compound, symmetry, system, functional, E_surf [J m-2]
ordered AlP0.4Sb0.6, #119, "(100) face, 4.2 Å film", DFT (r2SCAN), 0.6